Simulation summary

At the HSE06 hybrid DFT level, a (100)-oriented BaCaTe4 surface (P4/nbm) (3.4 Å slab) shows an average nearest-neighbor distance of 2.976 Å, a vertical distance between the film's topmost and bottommost nuclei of 1.752 Å and a minimum interatomic distance of 2.789 Å.
According to r2SCAN meta-GGA, a (11-20)-oriented La2FePdO6 surface (R-3) (11.3 Å slab) (remark: not the ground state) has an average nearest-neighbor distance of 2.020 Å, a vertical distance between the film's topmost and bottommost nuclei of 10.59 Å and a minimum interatomic distance of 1.789 Å.
At the r2SCAN meta-GGA level, the (001) surface of Ba2SnBi2 (Immm) (10.2 Å film) shows an average nearest-neighbor distance of 3.378 Å, a vertical distance between the film's topmost and bottommost nuclei of 9.179 Å and a minimum interatomic distance of 3.255 Å.
At the r2SCAN meta-GGA level, a (001)-oriented Au2Ag3 surface (Immm) (21.5 Å slab) shows an average nearest-neighbor distance of 2.860 Å, a vertical distance between the film's topmost and bottommost nuclei of 20.10 Å and a minimum interatomic distance of 2.811 Å.
At the DFT (PBEsol) level, a (101)-oriented gadolinium oxytelluride surface (I4/mmm) (3.7 Å slab) shows an average nearest-neighbor distance of 2.311 Å, a vertical distance between the film's topmost and bottommost nuclei of 2.054 Å and a minimum interatomic distance of 2.129 Å.
At the r2SCAN meta-GGA level, the (001) surface of Ti2Au (I4/mmm) (22.3 Å film) shows an average nearest-neighbor distance of 2.822 Å, a vertical distance between the film's topmost and bottommost nuclei of 20.48 Å and a minimum interatomic distance of 2.808 Å.
According to r2SCAN meta-GGA, a (110)-oriented CaLaYAg surface (P4mm) (10.2 Å slab) has an average nearest-neighbor distance of 3.081 Å, a vertical distance between the film's topmost and bottommost nuclei of 7.862 Å and a minimum interatomic distance of 2.948 Å.
At the r2SCAN meta-GGA level, the (110) surface of IrCo2Ga (F-43m) (8.2 Å film) shows an average nearest-neighbor distance of 2.489 Å, a vertical distance between the film's topmost and bottommost nuclei of 6.599 Å and a minimum interatomic distance of 2.447 Å.
At the HSE06 hybrid DFT level, the (010) surface of Cs2CaClI3 (Immm) (6.0 Å film) shows an average nearest-neighbor distance of 3.142 Å, a vertical distance between the film's topmost and bottommost nuclei of 4.261 Å and a minimum interatomic distance of 2.706 Å.
According to r2SCAN meta-GGA, the (11-20) surface of Mg2YPd4Al (R-3m) (4.5 Å film) has an average nearest-neighbor distance of 2.628 Å, a vertical distance between the film's topmost and bottommost nuclei of 2.716 Å and a minimum interatomic distance of 2.508 Å.
At the DFT (PBEsol) level, a (010)-oriented Y2ScAlN4 surface (C2/m) (6.5 Å slab) (remark: doubtful: the cells may differ in a second way, such as a distortion that only some of them made, so their differences needn't come from the stated change) shows an average nearest-neighbor distance of 2.009 Å and a vertical distance between the film's topmost and bottommost nuclei of 5.159 Å.
At the DFT (PBEsol) level, a (11-20)-oriented copper chromium disulfide surface (R3m) (5.2 Å slab) shows an average nearest-neighbor distance of 2.232 Å, a vertical distance between the film's topmost and bottommost nuclei of 3.686 Å and a minimum interatomic distance of 2.175 Å.
At the HSE06 hybrid DFT level, a (001)-oriented gallium tantalate surface (C2/m) (12.8 Å slab) shows an average nearest-neighbor distance of 1.881 Å, a vertical distance between the film's topmost and bottommost nuclei of 11.14 Å and a minimum interatomic distance of 1.789 Å.
At the r2SCAN meta-GGA level, a (11-20)-oriented MgScPd4Sn2 surface (R-3m) (11.4 Å slab) shows an average nearest-neighbor distance of 2.732 Å, a vertical distance between the film's topmost and bottommost nuclei of 9.382 Å and a minimum interatomic distance of 2.664 Å.
At the r2SCAN meta-GGA level, a (101)-oriented LaSc5Zn4 surface (P4/mmm) (13.1 Å slab) shows an average nearest-neighbor distance of 2.887 Å, a vertical distance between the film's topmost and bottommost nuclei of 12.25 Å and a minimum interatomic distance of 2.754 Å.
At the DFT (PBEsol) level, a (100)-oriented GdCuO3 surface (Pnma) (12.5 Å slab) shows an average nearest-neighbor distance of 1.929 Å, a vertical distance between the film's topmost and bottommost nuclei of 11.07 Å and a minimum interatomic distance of 1.814 Å.
According to r2SCAN meta-GGA, a (100)-oriented AuSn surface (Pnma) (13.0 Å slab) has an average nearest-neighbor distance of 2.788 Å, a vertical distance between the film's topmost and bottommost nuclei of 11.11 Å and a minimum interatomic distance of 2.759 Å.
According to r²SCAN+rVV10, a two-dimensional crystal of lead(II) iodide (P3m1) (4 layers thick) has an average nearest-neighbor distance of 3.236 Å, a thickness between the outermost atoms of 24.89 Å and an average layer spacing d_avg of 7.044 Å.
According to r2SCAN meta-GGA, a (100)-oriented Pd3Se2 surface (Cmcm) (3.6 Å slab) has an average nearest-neighbor distance of 2.392 Å, a vertical distance between the film's topmost and bottommost nuclei of 4.362 Å and a minimum interatomic distance of 2.374 Å.
At the r2SCAN meta-GGA level, the (001) surface of Ta2NbMo8 (C2/m) (6.8 Å film) shows an average nearest-neighbor distance of 2.596 Å, a vertical distance between the film's topmost and bottommost nuclei of 5.847 Å and a minimum interatomic distance of 2.485 Å.
According to r2SCAN meta-GGA, a (010)-oriented Ta2Pd surface (Fmmm) (12.8 Å slab) has an average nearest-neighbor distance of 2.770 Å, a vertical distance between the film's topmost and bottommost nuclei of 10.72 Å and a minimum interatomic distance of 2.750 Å.
According to DFT (PBEsol), a (010) thin film of ScZrZn2 (roughly 14 Å in thickness, a {110} face of the cubic parent, outermost scandium substituted with lithium) has an average nearest-neighbor distance of 2.786 Å, a thickness between the outermost atoms of 11.77 Å and a distance from a substituted site to the nearest host atom in the film of 2.833 Å.
At the DFT (PBEsol) level, a (110) film of TiRu (about 9 Å thick, with Fe for the outermost Ti) shows an average nearest-neighbor distance of 2.514 Å, a thickness between the outermost atoms of 6.251 Å and a distance from a substituted site to the nearest host atom in the film of 2.566 Å.
At the r2SCAN meta-GGA level, the (10-10) surface of Zr6Ga2Al (P-62m) (19.5 Å film) shows an average nearest-neighbor distance of 2.827 Å, a vertical distance between the film's topmost and bottommost nuclei of 17.76 Å and a minimum interatomic distance of 2.772 Å.